cubic AgAu (space group #221); HSE06 (remark: doubtful: it includes the strain energy of another functional's geometry); ΔE (vs. P21/m phase): 39.59 meV atom⁻¹